Calculated properties

## trigonal ordered Zr0.5Ti0.5Br1.5Cl1.5 in P31m, neutral Br vacancy defect, relative to the pure elements, supercell of 24 atoms
DFT (LDA) results
remark: doubtful: it includes the strain energy of another functional's geometry
formation enthalpy: 3.86 eV